[r²SCAN] LuMn6Ge6 [P6/mmm], (10-11) surface: surface energy = 1.42 J/m2
[r²SCAN+rVV10] Sn5O6 [P21/c], (100) surface: surface energy = 0.21 J/m2
[r²SCAN+rVV10] barium hexagallate (BaGa12O19), (0001) face (remark: may be polar): surface energy = 1.51 J/m2
[r²SCAN] intermetallic NiAl2 (103) [I4/mmm, tetragonal], non-spin-polarized: surface energy = 1.75 J/m2
[r²SCAN] BeSnAsP [Cc], (100) surface (remark: may be polar): surface energy = 0.93 J/m2
[r²SCAN] intermetallic Fe2MnAl (112) [I4/mmm, tetragonal]: surface energy = 1.90 J/m2
[r²SCAN] SrMgCl4 (strontium magnesium chloride) [I41/a, tetragonal], (001) face: surface energy = 0.26 J/m2
[r²SCAN] wurtz-stannite AgCd2GaS4 (120): surface energy = 0.39 J/m2
[r²SCAN+rVV10] CsLi2BS3 (011) [Pnma, orthorhombic]: surface energy = 0.28 J/m2
[PBEsol] Sr2NbO4 (strontium niobium oxide) [I4/mmm, tetragonal], (110) face: surface energy = 1.05 J/m2
[r²SCAN] Sr7In3N2 (strontium indium nitride) [Cmmm, orthorhombic], (041) face: surface energy = 0.60 J/m2
[r²SCAN] Mn7Fe [Im-3m], (110) surface: surface energy = 1.68 J/m2